PET-OMAD-S (machine-learned potential) gives a neutral aluminum-on-phosphorus antisite defect (site 1 of 2) in Al3NP2 (P6_3mc, #186) (48-site supercell, all Δμ = 0 relative to the elemental phases) a formation enthalpy of 3.7 eV. DFT (r2SCAN) predicts that a neutral sulfur-on-chlorine antisite defect (next to 2 Gd) in Gd2SCl4 (C2/c, #15) (28-site supercell, all Δμ = 0 relative to the elemental phases) (remark: doubtful: it includes the strain energy of another functional's geometry) has a formation enthalpy of 2.7 eV.